First-principles data

When (101)-twinned MnP-type NiSi with Si replaced by Mn at the twin boundary (1.98 at/nm² of solute) is calculated with r2SCAN (remark: a lower structure may exist), the shortest Mn-Ni distance is 2.45 Å, the shortest Mn-Si distance is 2.75 Å, the Bader charge of the Mn solute is 0.85 e, the expansion normal to the boundary, relative to the clean one is 0.05 Å and the magnetic moment of the Mn solute is 3.94 μB.